Crystal  Space group  System  Theory  Remark  Deformation enthalpy at 25% elongation [meV/atom]  Deformation enthalpy at 27.5% elongation [meV/atom]  Deformation enthalpy at 30% elongation [meV/atom]  Deformation enthalpy at 32.5% elongation [meV/atom]  Deformation enthalpy at 35% elongation [meV/atom]  Deformation enthalpy at 37.5% elongation [meV/atom]
Pt-Al compound PtAl2  Fm-3m, #225  CaF2 prototype, tensile axis ∥ [100], constant hydrostatic P = 4 GPa, other σij relaxed, σ = ε = 0 under pressure alone  DFT-r2SCAN  past the first instability in r2SCAN  243.1  294.0  349.8  410.8  477.0  547.7